DFT results

Compound & Case & Functional & Minimum nonbonded P(ads)···F(surf) distance [angstrom] & Largest change in P-H bond length on adsorption [angstrom] \\
\hline
PH3 adsorbed on fluorinated α-Al2O3(0001), with 15.3 bridging F per nm² & coverage 0.73 per nm², intact & r2SCAN+rVV10 & 3.08 & 0.000 \\